Calculations on scission of surface-bound MoO(OH)Br2 into surface-bound MoOBr2 and OH on Mo(321) with harmonic transition-state theory on optB88-vdW//rev-vdW-DF2 (remark: the same calculation in rev-vdW-DF2 missed its lab check on barriers; a pose with a barely broken bond is lower; further bonds break past the saddle) yield a log10 of the backward rate constant in site⁻¹ s⁻¹ at 300 °C and unit coverages of 5.9.